## near-interface Si dangling bond backed by three O, SiO2 on Si0.5Ge0.5(001) strained to Si, 3.6 Å into the amorphous SiO2 from interface 2, total charge 0, reaction: Si-H + H2O → Si-OH + H2
DFT-r2SCAN results
remark: one path at one site in one model; an end point may not be fully relaxed; the products have a lower arrangement; only H's modes are counted; not checked against measurements
zero-point correction to the forward barrier (with hydrogen): -0.150 eV
zero-point correction to the forward barrier (with deuterium): -0.106 eV
zero-point correction to the reverse barrier (with hydrogen): 0.018 eV
zero-point correction to the reverse barrier (with deuterium): 0.013 eV
zero-point correction to the reaction energy (with hydrogen): -0.167 eV
zero-point correction to the reaction energy (with deuterium): -0.118 eV

## magnesium and tantalum co-doped tetragonal-phase ZrO2 (P42/nmc), at 6.25% and 12.5% of cation sites, respectively, no applied stress, one SQS realization with cell contents Zr26Ta4Mg2O64
DFT-HSE06 results
remark: not checked against measurements; the tetragonal cell is distorted, and is tetragonal only on average
shortest edge of the pseudocubic cell: 5.050 Å
middle edge of the pseudocubic cell: 5.066 Å
longest edge of the pseudocubic cell: 5.213 Å

## amorphous indium gallium oxide with an atomic In:Ga ratio of 1:5, Ga atom (neighbours O at 1.82, 1.84, 1.85 and 1.87 Å; nearest metal In at 3.11 Å; 2.11 Å from the defect) at an O vacancy (charge +2; the missing O was bonded to 4 Ga; nearest metals Ga at 2.1 Å, Ga at 2.3 Å, Ga at 2.4 Å, Ga at 2.7 Å and Ga at 3.1 Å)
HSE06 on r2SCAN geometries results
remark: such values missed their lab check; a learned potential made the glass; includes a lasting rearrangement of the glass
quadrupole coupling C_Q of ⁷¹Ga: 22.1 MHz
field-gradient asymmetry η: 0.71

## amorphous Ga-Zn oxide (Ga:Zn = 1:5), Zn atom (bonded to 4 O and 1 H; to 4 O without the defect; 1.78 Å from the defect) at an O vacancy holding one H (charge +1; as H on metal; the missing O was bonded to 1 Ga and 3 Zn; nearest metals Zn at 1.9 Å, Ga at 2.0 Å, Zn at 2.0 Å, Zn at 2.4 Å and Zn at 3.1 Å)
DFT-r2SCAN results
remark: such values missed their lab check; a learned potential made the glass
quadrupole coupling C_Q of ⁶⁷Zn: 21.2 MHz
field-gradient asymmetry η: 0.44

## transition state of the gas-phase oxygen transfer Ir(C2H4)(acac) + N2O → IrO(C2H4)(acac) + N2, triplet path; acac: acetylacetonate
ωB97X-D3(BJ) results
N-O distance (breaking bond): 1.63 Å
N-O Mayer bond order (breaking bond): 0.61
Ir-O distance (forming bond): 2.27 Å
Ir-O Mayer bond order (forming bond): 0.47

## single F-for-O substitution in an amorphous oxide with cation composition In:Ga:Zn = 2:1:2, fluorine incorporated as fluoride, bridging two indium atoms at 2.06 and 2.15 Å, defect charge +1
DFT-r2SCAN results
remark: a learned potential made the glass
highest harmonic wavenumber of the defect's atoms, with the host held: 496 cm-1
Bader charge of that F: -0.79 e

## α-cristobalite SiO2(101) with 4.9 single silanols per nm², reaction Si-O-H* + SiMe3(NMe2) → Si-O-SiMe3* + HNMe2 (next cycle's ligand exchange; following O-H* + SiCl4 → O-SiCl3* + HCl and then O-SiCl3* + H2O → O-SiCl2(OH)* + HCl and then O-SiCl2(OH)* + H2O → O-SiCl(OH)2* + HCl and then O-SiCl(OH)2* + H2O → O-Si(OH)3* + HCl; the grafted Si is bonded to one O of the surface), 1.63 nm² cell
HSE06-D3(BJ)//r2SCAN+rVV10 with a ωB97M-V cluster correction results
remark: not checked against measurements
adsorption energy before reaction (negative if bound): -0.99 eV
reaction energy (from the separated reactants to the separated products): -1.02 eV
reaction energy (from the separated reactants to the adsorbed products, before desorption): -1.35 eV
desorption energy of the gaseous product: 0.33 eV

## 3C-SiC (space group F-43m), interstitial Si, 3C polytype, charge +3, spin 1/2, about C3v symmetry, nucleus: C with 4 Si at 1.82 to 1.90 Å, 3.65 Å from the atom with the most spin, mean of 3 alike
DD-PBE0 on HSE06 geometries results
remark: the cell is far too small for this state
isotropic ¹³C hyperfine coupling a: 30.1 MHz
axial ¹³C hyperfine coupling b (A∥ = a + 2b): 0.07 MHz
net spin on the atom (in its Voronoi cell): 0.005 electrons